DFT results

When BaCaSn (Pnma) is calculated with r²SCAN (remark: without LO-TO splitting), the ω_max(Γ) is 172 1/cm.